Calculated properties

r2SCAN run on Mg1 Rh1 Zn1 (Amm2, #38) finished: longest Zn–neighbour distance in the first coordination sphere = 3.095 Å